Calculated properties

Mg4ZnO5 in I4/m / SevenNet-l3i5 (machine-learned potential) (remark: without LO-TO splitting) / top zone-centre optical mode 489 cm^-1
MgZrRuIn(110) surface in P4mm, 4.6 Å thick layer / PBEsol / average nearest-neighbor distance ⟨dNN⟩ 2.677 Å / slab thickness between the outermost nuclei 2.555 Å / shortest interatomic distance d_min 2.452 Å